Calculated properties

| Crystal | Space group | Functional | Remark | B_0 [GPa] |
|---|---|---|---|---|
| Cr3Pt4Cu | P4/mmm | GGA-PBEsol | not the ground state | 266 |